Relaxed structures from a DFT study of interstitial O near the interface of amorphous Al2O3 on amorphous In3GaZn2O8

They can include metastable forms and reference structures, such as a clean host or a free molecule. Learned potentials proposed many of the starting structures, and made any amorphous part.

A periodic cell (Al52Ga10In30O159Zn20, charge -2), relaxed in r2SCAN:
271
Lattice="11 0 0 0 11 0 0 0 26.1985" pbc="T T T"
O 0.247 10.067 0.218
O 5.353 7.131 0.279
O 7.494 9.416 0.29
In 8.27 3.572 0.411
O 10.05 4.642 0.394
Zn 6.883 0.235 0.742
Zn 3.583 0.375 0.712
In 2.678 3.732 0.678
Ga 5.763 5.261 0.795
O 7.571 5.398 1.036
In 3.392 7.413 1.042
O 5.928 3.188 1.06
O 1.26 7.771 1.121
In 9.357 9.023 1.109
O 3.973 5.215 1.449
In 0.205 5.97 1.428
Zn 0.001 2.547 1.572
O 9.149 2.213 1.736
O 3.253 9.739 1.687
O 3.329 2.017 1.931
Zn 1.333 9.751 1.918
O 1.109 3.97 2.319
O 5.882 0.122 2.447
O 9.469 7.345 2.398
O 0.859 0.813 2.538
O 8.858 10.435 2.62
In 5.384 2.159 2.751
Zn 8.177 5.804 2.8
O 3.825 7.416 3.069
O 6.262 5.947 3.225
Zn 4.41 5.291 3.441
Ga 10.341 0.117 3.459
Ga 2.338 1.536 3.453
Zn 8.905 2.772 3.541
In 4.272 9.491 3.511
O 0.623 6.52 3.63
O 0.249 9.437 3.627
O 7.192 2.002 3.942
O 9.402 4.588 3.965
Ga 10.229 7.72 4.115
O 4.753 3.477 4.245
In 7.282 10.75 4.168
O 3.485 0.341 4.321
In 0.702 4.462 4.314
Zn 2.362 7.128 4.301
O 6.064 9.077 4.43
O 10.05 1.498 4.602
O 2.774 5.308 4.801
O 1.79 2.576 4.885
In 6.449 7.082 4.895
O 8.595 7.195 5.093
O 2.99 8.694 5.284
Zn 1.232 9.494 5.345
O 8.843 10.171 5.636
In 6.369 2.898 5.65
O 6.886 5.013 5.871
O 10.908 8.105 5.912
Zn 4.362 0.512 6.031
O 6.396 0.567 6.025
In 3.225 3.837 6.093
In 8.988 5.028 6.06
O 0.124 4.853 6.285
In 9.2 1.051 6.484
Zn 1.243 1.572 6.521
O 5.228 6.995 6.557
O 4.567 2.378 6.663
O 8.215 2.952 6.767
In 8.961 8.449 6.913
O 1.275 10.637 6.862
Zn 0.434 6.573 7.068
In 3.865 8.324 7.197
Zn 5.881 5.437 7.468
O 10.697 1.867 7.576
O 2.153 2.887 7.699
O 9.432 6.443 7.699
O 4.33 10.358 7.653
O 1.804 7.761 7.928
In 6.457 10.788 8.02
O 7.24 8.787 8.078
O 4.202 4.714 8.195
Ga 0.971 9.485 8.226
O 8.384 0.574 8.406
In 4.005 2.583 8.723
O 10.214 9.178 8.815
O 5.964 1.731 8.942
In 7.816 2.77 8.867
O 6.892 4.782 9.045
In 0.433 3.016 9.091
Zn 8.691 5.595 9.274
O 4.359 8.115 9.344
O 9.511 3.842 9.701
Zn 2.331 7.519 9.864
O 1.821 9.688 9.865
In 3.962 10.177 9.909
O 3.222 1.131 10.03
In 6.577 8.212 9.983
In 9.296 0.068 10.175
In 4.876 5.166 10.155
O 6.084 10.268 10.245
O 10.845 1.382 10.447
O 1.876 3.719 10.407
O 8.538 7.204 10.432
Ga 10.193 8.05 10.355
Zn 1.47 0.439 10.709
O 0.573 6.917 10.651
O 4.668 3.219 10.785
Zn 5.999 1.628 10.943
O 7.984 1.656 10.898
O 3.238 6.297 11.103
O 6.045 6.513 11.199
O 9.879 9.517 11.531
Ga 3.025 2.706 11.59
In 9.299 2.922 11.836
In 1.468 5.292 11.857
O 3.729 9.561 12.041
Zn 7.91 6.353 12.142
In 4.497 7.509 12.315
O 2.108 1.26 12.367
O 10.879 4 12.432
O 7.977 4.495 12.576
O 5.293 1.248 12.703
O 6.267 8.607 12.654
Zn 5.526 10.371 12.79
O 2.91 4.044 12.872
O 10.028 1.398 13.33
Ga 9.927 8.955 13.308
O 8.704 7.555 13.494
Ga 0.844 1.429 13.651
O 0.632 8.382 13.732
In 2.461 9.487 13.679
O 0.923 5.668 14.011
O 3.405 7.54 14.019
Ga 5.878 2.061 14.219
O 5.677 3.906 14.229
Al 10.98 4.221 14.159
Al 7.535 4.199 14.261
Zn 3.825 4.464 14.407
O 7.691 2.403 14.477
In 7.133 8.515 14.571
O 1.299 10.941 14.629
O 6.351 10.464 14.664
O 0.957 2.889 14.755
O 9.401 9.909 14.825
Al 0.758 7.09 14.946
O 9.448 4.496 14.998
In 9.137 1.073 15.23
O 7.273 5.688 15.326
O 3.059 9.384 15.742
O 10.207 7.247 15.842
O 5.227 1.568 15.938
O 4.033 5.762 15.919
Al 8.963 5.969 15.923
Al 3.63 7.63 15.873
O 5.612 7.66 15.914
O 1.914 6.892 16.225
Al 6.138 0.061 16.29
O 3 3.537 16.325
Al 9.758 8.945 16.316
Al 1.811 10.516 16.329
Al 5.761 5.83 16.372
Al 1.233 2.659 16.526
O 8.068 8.433 16.606
O 10.396 2.072 16.683
Al 2.361 5.214 16.747
O 7.825 0.373 16.787
O 2.039 1.152 16.907
Al 4.514 2.846 16.993
O 0.644 4.339 17.033
O 0.264 9.699 16.969
O 5.721 4.158 17.21
O 5.473 9.825 17.339
Al 9.773 3.589 17.38
O 8.874 5.16 17.491
Al 6.506 8.263 17.463
O 8.034 2.87 17.763
O 6.605 6.383 17.943
O 3.853 7.742 17.88
Al 7.264 4.439 18.079
O 2.542 10.244 18.195
Al 7.87 1.23 18.339
Al 4.066 9.422 18.322
O 4.154 2.015 18.481
O 2.538 5.336 18.507
Al 0.832 9.613 18.722
Al 2.485 1.135 18.764
O 1.404 2.615 18.826
O 6.414 0.618 19.122
Al 1.091 4.402 19.133
Al 2.776 6.982 19.07
O 10.157 3.507 19.166
O 1.347 7.991 19.221
O 6.795 8.546 19.199
O 9.288 0.895 19.345
O 10.146 9.095 19.301
O 10.991 5.77 19.416
O 0.754 0.258 19.536
Al 10.837 1.881 19.534
Al 7.17 6.844 19.666
O 7.518 4.671 19.83
Al 10.633 7.437 19.919
Al 5.007 1.493 19.99
Al 9.405 5.039 19.96
O 8.876 6.807 20.03
O 4.476 9.491 20.041
Al 9.412 10.366 20.249
Al 6.271 9.951 20.276
O 3.271 0.874 20.442
O 3.47 6.751 20.682
O 5.943 6.309 20.83
O 5.869 2.807 20.934
O 1.731 4.36 20.972
O 7.894 10.207 21.013
Al 6.188 4.564 21.229
O 0.337 1.959 21.279
O 5.532 0.344 21.374
Al 0.872 0.251 21.47
O 1.908 9.826 21.462
Al 3.68 10.363 21.481
O 9.862 4.626 21.621
O 0.087 7.425 21.631
Al 2.892 5.47 21.737
Al 4.893 7.498 21.704
O 10.312 10.471 21.733
O 6.151 8.755 21.902
Al 1.204 3.155 22.177
Al 6.503 1.626 22.26
O 4.308 4.525 22.273
Al 1.609 8.21 22.37
O 3.541 8.518 22.529
O 8.126 2.295 22.624
Al 0.081 5.784 22.569
Al 7.498 9.597 22.62
O 7.179 4.859 22.723
O 1.865 6.392 22.842
O 2.625 2.409 22.969
Al 8.814 4.124 22.966
O 3.874 10.953 23.276
O 0.923 0.43 23.398
Al 10.374 10.06 23.434
O 6.988 0.084 23.508
Al 4.068 3.277 23.49
O 0.584 4.153 23.455
O 5.008 6.762 23.461
O 8.906 8.933 23.463
O 5.487 2.211 23.627
O 9.705 5.922 23.715
O 0.653 8.844 23.844
Al 2.543 0.876 23.875
Al 6.373 5.785 24.016
Al 8.568 1.631 24.243
Al 4.051 8.103 24.169
Al 5.354 10.938 24.268
Al 9.12 7.392 24.385
O 9.311 3.325 24.515
O 9.772 0.361 24.586
O 7.398 7.1 24.716
O 5.343 9.204 24.75
Al 0.035 4.035 25.189
O 6.068 4.52 25.176
O 3.869 3.14 25.252
O 2.731 8.086 25.298
Al 0.445 0.639 25.409
O 2.256 0.533 25.538
Al 5.65 2.617 25.522
O 7.432 1.845 25.613
Al 0.914 8.429 25.598
Al 6.467 8.238 25.736
O 5.186 0.755 25.838
O 10.152 7.769 25.762
O 0.462 2.364 25.863
O 1.41 5.061 25.941

A periodic cell (Al52Ga10In30O159Zn20), relaxed in r2SCAN:
271
Lattice="11 0 0 0 11 0 0 0 26.1985" pbc="T T T"
O 0.369 10.173 0.181
O 7.514 9.419 0.278
In 8.223 3.515 0.36
O 9.743 4.883 0.377
In 2.539 3.74 0.543
O 5.537 7.076 0.53
Zn 3.561 0.415 0.741
Zn 6.873 0.193 0.766
Ga 5.657 5.172 0.824
O 5.962 3.135 1.046
In 3.464 7.458 1.061
O 1.323 7.832 1.148
In 9.409 9.149 1.071
O 3.871 5.191 1.412
In 0.195 6.049 1.384
Zn 10.993 2.555 1.578
O 9.127 2.289 1.746
O 3.29 9.77 1.685
O 3.309 2.085 1.906
Zn 1.367 9.787 1.917
O 1.043 4.054 2.262
O 9.555 7.417 2.328
O 5.873 0.111 2.448
O 6.915 5.285 2.366
O 0.856 0.878 2.541
O 8.88 10.482 2.611
In 5.365 2.144 2.754
Zn 8.597 5.907 3.096
O 5.972 6.186 3.1
O 3.785 7.436 3.105
Zn 4.187 5.236 3.421
Ga 10.362 0.15 3.465
Ga 2.349 1.595 3.453
In 4.266 9.51 3.536
Zn 8.877 2.732 3.572
O 0.618 6.553 3.64
O 0.29 9.494 3.637
O 7.171 1.978 3.95
O 9.503 4.485 4.078
Ga 10.297 7.825 4.092
O 4.784 3.526 4.179
In 7.27 10.748 4.186
O 3.499 0.389 4.297
In 0.725 4.486 4.304
Zn 2.336 7.173 4.348
O 6.072 9.049 4.417
O 10.039 1.487 4.634
O 2.746 5.328 4.832
O 1.789 2.628 4.881
O 8.622 7.146 4.871
In 6.49 7.094 4.954
O 2.959 8.761 5.298
Zn 1.217 9.567 5.403
In 6.313 2.923 5.62
O 8.815 10.151 5.636
O 6.947 5.066 5.788
O 10.878 8.141 5.911
Zn 4.33 0.548 6.04
O 6.357 0.56 6.022
In 9.057 4.863 6.173
In 3.124 3.939 6.251
O 0.217 4.878 6.317
In 9.191 1.024 6.515
Zn 1.153 1.648 6.498
O 5.101 6.903 6.458
O 4.517 2.43 6.621
O 8.117 2.93 6.764
In 8.969 8.444 6.921
O 1.065 10.719 6.902
Zn 0.436 6.606 7.06
In 3.862 8.322 7.189
O 10.584 2.171 7.441
Zn 5.873 5.416 7.41
O 9.384 6.415 7.646
O 4.294 10.363 7.641
O 2.132 2.817 7.757
O 1.786 7.794 7.907
O 7.165 8.712 7.951
In 6.448 10.761 7.998
O 4.165 4.701 8.148
Ga 0.932 9.501 8.248
O 8.389 0.542 8.419
In 4.007 2.531 8.718
O 10.179 9.126 8.8
O 5.954 1.701 8.939
In 7.787 2.756 8.878
O 6.85 4.786 8.987
In 0.392 3.011 9.121
Zn 8.655 5.591 9.271
O 4.355 8.084 9.298
O 9.453 3.843 9.724
Zn 2.289 7.527 9.858
In 6.556 8.158 9.898
O 1.821 9.662 9.864
In 3.975 10.146 9.911
O 3.251 1.098 10.049
In 4.818 5.178 10.12
In 9.232 0.066 10.244
O 6.118 10.205 10.179
O 10.853 1.306 10.33
O 1.844 3.727 10.408
O 8.505 7.198 10.405
Ga 10.164 8.037 10.36
O 0.538 6.898 10.637
Zn 1.483 0.421 10.698
O 4.64 3.229 10.756
Zn 5.957 1.642 10.95
O 7.948 1.67 10.907
O 3.206 6.309 11.084
O 6.014 6.508 11.161
O 9.857 9.502 11.534
Ga 2.997 2.718 11.581
In 9.217 2.964 11.878
In 1.438 5.296 11.861
O 3.728 9.549 12.03
Zn 7.86 6.388 12.143
O 2.078 1.273 12.347
In 4.485 7.493 12.312
O 10.845 3.995 12.43
O 7.92 4.527 12.583
O 5.29 1.227 12.703
O 6.245 8.579 12.684
Zn 5.509 10.348 12.83
O 2.896 4.056 12.858
O 9.99 1.378 13.289
Ga 9.911 8.951 13.316
O 8.69 7.553 13.495
Ga 0.805 1.422 13.621
O 0.614 8.368 13.728
In 2.441 9.472 13.661
O 0.911 5.653 14.025
O 3.383 7.529 14.011
Ga 5.871 2.053 14.216
O 5.661 3.897 14.242
Al 10.949 4.218 14.158
Al 7.51 4.214 14.274
Zn 3.82 4.474 14.386
O 7.685 2.41 14.457
In 7.12 8.497 14.588
O 1.28 10.936 14.599
O 0.907 2.868 14.744
O 6.339 10.45 14.684
O 9.388 9.911 14.828
Al 0.737 7.083 14.95
O 9.415 4.503 14.988
In 9.117 1.068 15.217
O 7.254 5.701 15.341
O 3.039 9.381 15.73
O 10.188 7.247 15.85
O 5.222 1.565 15.934
O 4.018 5.757 15.907
Al 8.949 5.962 15.935
Al 3.615 7.627 15.86
O 5.593 7.67 15.933
O 1.895 6.883 16.232
Al 6.123 0.057 16.302
O 2.976 3.517 16.294
Al 9.743 8.948 16.318
Al 1.791 10.514 16.294
Al 5.742 5.839 16.383
Al 1.197 2.638 16.507
O 8.056 8.448 16.621
O 10.36 2.061 16.692
Al 2.337 5.185 16.705
O 7.809 0.385 16.796
O 2.015 1.137 16.899
Al 4.505 2.857 16.965
O 0.609 4.314 17.032
O 0.251 9.713 16.959
O 5.708 4.167 17.217
Al 9.756 3.577 17.412
O 5.463 9.834 17.387
O 8.861 5.153 17.508
Al 6.505 8.264 17.479
O 8.017 2.875 17.823
O 3.825 7.741 17.857
O 6.593 6.397 17.954
Al 7.243 4.448 18.1
O 2.552 10.248 18.22
Al 4.052 9.397 18.339
Al 7.887 1.222 18.352
O 4.161 2.017 18.455
O 2.51 5.3 18.462
Al 2.491 1.132 18.731
Al 0.803 9.626 18.7
O 1.397 2.595 18.827
Al 2.676 6.965 18.951
Al 1.072 4.384 19.119
O 6.433 0.597 19.156
O 10.158 3.509 19.209
O 1.296 8.003 19.175
O 6.796 8.546 19.227
O 10.127 9.108 19.312
O 9.299 0.901 19.374
O 10.994 5.769 19.445
O 0.76 0.235 19.567
Al 10.853 1.874 19.563
Al 7.178 6.821 19.679
O 7.477 4.734 19.856
Al 10.632 7.449 19.936
Al 5.023 1.526 19.958
Al 9.4 5.062 19.981
O 8.882 6.826 20.05
O 4.491 9.349 20.122
Al 6.341 9.984 20.278
Al 9.446 10.38 20.285
O 3.3 0.869 20.408
O 3.398 6.789 20.544
O 5.888 6.383 20.831
O 5.872 2.807 20.938
O 1.748 4.351 20.949
O 7.928 10.229 21.062
O 0.39 1.943 21.3
Al 6.082 4.62 21.261
Al 4.801 7.765 21.276
O 5.5 0.328 21.365
Al 0.922 0.228 21.477
O 2.01 9.827 21.533
Al 3.735 10.448 21.488
Al 2.913 5.509 21.641
O 0.125 7.414 21.646
O 9.783 4.682 21.68
O 10.373 10.45 21.758
O 6.163 8.758 21.934
Al 1.282 3.14 22.173
O 4.338 4.57 22.153
Al 6.45 1.604 22.266
Al 1.665 8.174 22.393
O 8.129 2.16 22.567
Al 0.138 5.752 22.584
O 3.615 8.333 22.554
Al 7.53 9.561 22.645
O 7.158 4.801 22.745
Al 8.709 3.886 22.82
O 1.917 6.349 22.822
O 2.734 2.443 22.976
O 3.914 10.913 23.305
O 0.988 0.454 23.433
O 0.595 4.1 23.421
O 6.95 0.042 23.535
Al 4.13 3.404 23.47
O 8.964 8.922 23.476
Al 10.436 10.049 23.459
O 5.56 2.357 23.634
Al 2.615 0.912 23.871
O 0.724 8.841 23.857
O 10.033 5.952 23.962
O 5.008 6.425 23.987
Al 6.561 5.745 24.138
Al 8.543 1.548 24.234
Al 4.11 7.875 24.173
Al 5.358 10.744 24.324
O 9.22 3.323 24.45
Al 9.268 7.417 24.437
O 9.807 0.364 24.577
O 7.559 7.083 24.792
O 5.363 9.047 24.791
Al 10.816 4.274 25.078
O 4.037 3.407 25.252
O 2.8 8.071 25.321
Al 0.477 0.777 25.372
Al 5.669 2.515 25.516
O 6.594 4.566 25.462
O 2.302 0.83 25.559
O 7.438 1.743 25.622
Al 1.004 8.482 25.618
O 5.153 0.719 25.797
O 10.232 7.887 25.82
Al 6.527 8.156 25.791
O 0.353 2.514 25.855
O 1.232 5.137 25.916

A periodic cell (Al52Ga10In30O159Zn20, charge -2), relaxed in r2SCAN:
271
Lattice="11 0 0 0 11 0 0 0 26.1985" pbc="T T T"
O 7.632 9.512 0.101
O 0.315 10.066 0.214
In 8.251 3.515 0.364
In 2.534 3.758 0.635
Zn 3.542 0.383 0.721
Zn 6.922 0.176 0.757
Ga 5.644 5.139 0.948
O 9.256 5.175 0.969
In 3.601 7.483 1.08
In 9.39 9.135 1.05
O 5.924 3.182 1.163
O 1.392 7.727 1.165
O 5.418 8.557 1.335
In 0.108 6.061 1.407
O 3.801 5.215 1.463
O 9.166 2.26 1.715
Zn 0.035 2.454 1.654
O 3.097 9.86 1.781
O 3.251 2.083 1.886
Zn 1.254 9.655 2.008
O 1.003 4.033 2.276
O 5.956 0.175 2.43
O 9.461 7.51 2.38
O 0.824 0.834 2.597
O 6.505 5.76 2.558
Zn 8.429 5.769 2.627
O 8.857 10.524 2.591
In 5.268 2.118 2.829
In 4.623 9.501 3.115
O 4.006 7.223 3.244
Zn 4.053 5.201 3.428
Ga 10.309 0.132 3.53
Ga 2.354 1.5 3.458
Zn 8.832 2.791 3.516
O 0.58 6.563 3.631
O 0.195 9.462 3.671
O 7.128 2.038 3.944
O 9.41 4.57 3.974
O 3.755 0.482 4.144
Ga 10.172 7.752 4.11
O 4.674 3.571 4.234
In 7.317 10.763 4.17
In 0.629 4.478 4.316
Zn 2.349 7.186 4.295
O 6.161 9.024 4.381
In 6.306 6.936 4.476
O 9.981 1.554 4.61
O 1.763 2.557 4.869
O 2.6 5.316 4.872
O 8.485 7.166 4.971
O 2.916 8.757 5.255
Zn 1.164 9.477 5.395
In 6.306 2.903 5.649
O 6.807 5.022 5.611
O 8.878 10.201 5.59
O 10.797 8.107 5.915
Zn 4.378 0.444 5.954
O 6.439 0.567 6.026
In 8.907 5.062 6.009
In 3.167 3.84 6.124
O 0.041 4.856 6.302
O 5.19 6.973 6.287
In 9.126 1.096 6.481
Zn 1.162 1.598 6.512
O 4.513 2.328 6.61
O 8.128 3.023 6.766
In 8.821 8.425 6.799
O 1.164 10.672 6.874
Zn 0.363 6.579 7.048
In 3.88 8.303 7.071
Zn 5.866 5.499 7.287
O 10.613 1.97 7.543
O 9.313 6.465 7.639
O 4.321 10.342 7.592
O 2.114 2.862 7.715
O 1.738 7.768 7.889
O 7.174 8.789 8.017
In 6.428 10.798 8.021
O 4.192 4.701 8.054
Ga 0.911 9.484 8.222
O 8.353 0.597 8.396
In 3.986 2.549 8.682
O 10.162 9.211 8.841
O 5.95 1.745 8.935
In 7.787 2.801 8.861
O 6.831 4.849 8.903
In 0.388 3.051 9.084
Zn 8.64 5.622 9.239
O 4.351 8.059 9.213
O 9.455 3.879 9.709
Zn 2.284 7.509 9.796
O 1.802 9.683 9.845
In 6.55 8.18 9.914
In 3.934 10.125 9.851
O 3.247 1.098 9.999
In 4.828 5.211 10.018
In 9.3 0.073 10.146
O 6.048 10.222 10.218
O 10.847 1.389 10.411
O 1.844 3.762 10.384
O 8.504 7.215 10.417
Ga 10.157 8.072 10.358
O 0.53 6.924 10.636
Zn 1.488 0.466 10.675
O 4.63 3.267 10.72
Zn 5.965 1.666 10.931
O 7.968 1.667 10.885
O 3.207 6.318 11.038
O 6.012 6.5 11.139
O 9.858 9.532 11.542
Ga 3.003 2.776 11.566
In 9.274 2.93 11.843
In 1.436 5.327 11.845
O 3.728 9.531 12.003
Zn 7.881 6.378 12.135
O 2.109 1.318 12.331
In 4.486 7.474 12.292
O 10.879 3.984 12.423
O 7.962 4.516 12.572
O 5.31 1.235 12.685
O 6.248 8.566 12.671
Zn 5.536 10.349 12.745
O 2.911 4.103 12.855
O 10.042 1.407 13.33
Ga 9.928 8.965 13.311
O 8.704 7.564 13.493
Ga 0.862 1.444 13.638
O 0.634 8.385 13.737
In 2.474 9.464 13.657
O 0.9 5.676 13.996
O 3.414 7.514 14.009
Al 10.979 4.215 14.149
Ga 5.889 2.043 14.208
O 5.679 3.89 14.226
Al 7.533 4.202 14.258
Zn 3.842 4.481 14.395
O 7.701 2.404 14.462
In 7.128 8.509 14.577
O 6.363 10.469 14.648
O 1.344 10.95 14.598
O 0.963 2.894 14.764
O 9.422 9.92 14.832
Al 0.758 7.088 14.947
O 9.447 4.494 14.984
In 9.15 1.079 15.228
O 7.278 5.687 15.33
O 3.078 9.374 15.721
O 10.21 7.24 15.849
O 5.242 1.566 15.934
O 4.054 5.759 15.925
Al 8.972 5.952 15.925
Al 3.648 7.625 15.868
O 5.625 7.662 15.93
O 1.929 6.882 16.214
Al 6.153 0.058 16.278
O 3.015 3.534 16.331
Al 9.771 8.944 16.315
Al 1.839 10.514 16.305
Al 5.781 5.832 16.393
Al 1.246 2.655 16.538
O 8.079 8.451 16.609
O 10.404 2.071 16.699
Al 2.384 5.212 16.748
O 7.834 0.386 16.787
O 2.062 1.144 16.895
Al 4.535 2.846 16.994
O 0.292 9.692 16.951
O 0.657 4.336 17.061
O 5.741 4.158 17.226
O 5.5 9.832 17.347
Al 9.777 3.576 17.417
O 8.883 5.146 17.494
Al 6.532 8.269 17.481
O 8.046 2.864 17.81
O 3.872 7.749 17.886
O 6.628 6.39 17.955
Al 7.274 4.436 18.121
O 2.575 10.239 18.188
Al 4.1 9.424 18.337
Al 7.891 1.216 18.354
O 4.186 2.007 18.484
O 2.554 5.339 18.504
Al 0.851 9.598 18.699
Al 2.517 1.121 18.755
O 1.419 2.592 18.806
Al 1.103 4.39 19.11
Al 2.796 6.983 19.069
O 6.447 0.615 19.16
O 10.179 3.493 19.2
O 1.359 7.981 19.213
O 6.829 8.552 19.221
O 10.164 9.083 19.289
O 9.314 0.864 19.354
O 0.789 0.228 19.528
Al 10.862 1.852 19.525
O 0.009 5.75 19.465
Al 7.198 6.834 19.681
O 7.539 4.694 19.867
Al 10.66 7.431 19.936
Al 5.043 1.514 20.007
Al 9.41 5.034 20.005
O 8.905 6.816 20.047
O 4.515 9.511 20.055
Al 6.311 9.955 20.314
Al 9.428 10.334 20.262
O 3.297 0.888 20.457
O 3.476 6.767 20.686
O 5.959 6.324 20.832
O 1.79 4.316 20.923
O 5.895 2.838 20.974
O 7.929 10.2 21.074
O 0.382 1.913 21.264
Al 0.912 0.202 21.449
O 5.562 0.373 21.406
Al 6.161 4.615 21.361
O 1.984 9.808 21.486
Al 3.739 10.377 21.488
O 9.8 4.655 21.686
Al 2.899 5.464 21.704
O 0.127 7.424 21.653
Al 4.929 7.484 21.741
O 10.365 10.414 21.727
O 6.154 8.784 21.93
Al 1.302 3.096 22.102
O 4.308 4.518 22.239
Al 6.489 1.672 22.297
Al 1.68 8.179 22.406
Al 0.071 5.779 22.582
O 3.564 8.446 22.606
O 8.121 2.319 22.709
Al 7.526 9.562 22.68
O 7.116 4.907 22.897
O 1.87 6.324 22.852
O 2.685 2.394 23.006
Al 8.744 4.164 23.046
O 3.947 10.925 23.29
O 0.961 0.408 23.393
O 0.62 4.067 23.358
O 5.094 6.696 23.407
Al 10.417 9.989 23.425
Al 4.094 3.321 23.503
O 8.955 8.875 23.478
O 7.027 0.089 23.571
O 5.524 2.304 23.68
Al 2.59 0.827 23.842
O 9.763 5.894 23.816
O 0.727 8.825 23.873
Al 8.479 1.464 24.247
Al 4.139 7.961 24.224
Al 5.382 10.819 24.345
Al 6.363 5.878 24.368
Al 9.159 7.376 24.499
O 9.802 0.319 24.56
O 9.32 3.355 24.612
O 5.388 9.111 24.785
Al 0.032 3.851 24.984
O 7.497 7.137 24.986
O 3.979 3.416 25.281
O 2.798 8.024 25.332
Al 0.474 0.608 25.373
O 2.281 0.627 25.516
O 6.551 4.421 25.45
Al 5.684 2.597 25.567
Al 1.017 8.402 25.633
O 7.434 1.76 25.661
O 5.145 0.772 25.836
O 10.277 7.741 25.822
O 0.414 2.333 25.885
O 5.316 6.61 25.928
O 0.999 4.959 25.959
Al 6.362 8.237 26.067
